Simulation summary

the reaction H2* → 2 H* on Mo(110) precovered with 12.5 CO per nm², 1.12 nm² cell / harmonic transition-state theory on RPBE//rev-vdW-DF2 / log₁₀ of the forward rate constant kf (s⁻¹) at 200 °C -2.8 / log₁₀ of the forward rate constant kf (s⁻¹) at 300 °C -0.7 / log₁₀ of the forward rate constant kf (s⁻¹) at 400 °C 0.8 / log₁₀(k_−1/s⁻¹), reverse step, per site with θ = 1 for each reacting adsorbate, T = 300 °C 3.7 / log10 of the reactive sticking probability at 300 °C, assuming no blocking by the layer -12.6
CH2CHCH2* + O* → CH2CHCH* + OH* step on the (0001) surface of Ru / harmonic transition-state theory on optB88-vdW//rev-vdW-DF2 (remark: the same calculation in rev-vdW-DF2 missed its lab check on barriers) / log10 k_fwd (s⁻¹ per site, unit coverages) at 200 °C -1.9 / log10 k_fwd (s⁻¹ per site, unit coverages) at 300 °C 0.7 / log10 k_fwd (s⁻¹ per site, unit coverages) at 400 °C 2.6 / log₁₀(k_−1/s⁻¹), reverse step, per site with θ = 1 for each reacting adsorbate, T = 300 °C 4.3
reaction CH4* → CH3* + H* on Rh(111) precovered with 7.9 CH3 per nm², simulation cell of 1.01 nm² in the surface plane / harmonic transition-state theory on optB88-vdW//rev-vdW-DF2 (remark: the same calculation in rev-vdW-DF2 missed its lab check on clean surfaces' barriers; the barrier may be too high, as the path starts above the reactants' lowest state; the layer rearranges into a higher form than its reference, and a lower one may exist; the search may have missed a lower arrangement of the layer) / log₁₀ of the forward rate constant kf (s⁻¹) at 200 °C -5.4 / log₁₀ of the forward rate constant kf (s⁻¹) at 300 °C -2.8 / log₁₀ of the forward rate constant kf (s⁻¹) at 400 °C -1.0 / log10 of the reactive sticking probability at 300 °C, assuming no blocking by the layer -14.0